Computed values

hexagonal La2Ga3Ge (P-6m2, hexagonal) by r2SCAN meta-GGA => ρλ figure of merit along the worst transport axis 27.5 ×10⁻¹⁶ Ω m²
trigonal Sr2NiCu3Si2 (P3m1, trigonal) by r2SCAN meta-GGA => interband ε2 at 3 eV 6.3, interband ε2 at 5 eV 5.0
K3YOs2O9 (P-3m1) by HSE06 hybrid DFT => calculated electronic band gap 0.00 eV
tetragonal CrGeWO6 (P42nm, tetragonal) by r2SCAN+U => abs(m_spin) on Cr (SOC) 2.41 μ_B, abs(m_spin) on W (SOC) 0.46 μ_B